Simulation summary

r2SCAN+rVV10 predicts that C11H12ClO4P (space group #2) has a conduction-band effective mass of 3.70 m0.
r2SCAN+rVV10 predicts that C4H6FN3Zn (space group #122) has a conduction-band effective mass of 2.80 m0.
r²SCAN predicts that Na6OCl4 (space group #167) has a conduction-band effective mass of 0.42 m0.
r2SCAN+rVV10 gives C20H14MnO10 (space group #2) a conduction-band effective mass of 6.70 m0.
r²SCAN gives LiGaGeO4 (space group #148) a conduction-band effective mass of 0.44 m0.
r²SCAN gives Y6CmO12 (space group R-3) a conduction-band effective mass of 3.00 m0.
r2SCAN+rVV10 gives Ba3DyInS6 (space group R-3c) a conduction-band effective mass of 0.71 m0.
r2SCAN+U+rVV10 predicts that CrH2Cl6 (space group #15) has a conduction-band effective mass of 12.00 m0.
r2SCAN+rVV10 gives K3Dy3PaS8 (space group #166) a conduction-band effective mass of 0.85 m0.
r2SCAN+rVV10 gives C7H11NOS (space group #2) a conduction-band effective mass of 3.60 m0.
r2SCAN+U predicts that Fe4Nb2O9 (space group #9) has a conduction-band effective mass of 3.70 m0.
r2SCAN+rVV10 predicts that La3MnGaSe7 (space group #173) has a conduction-band effective mass of 4.20 m0.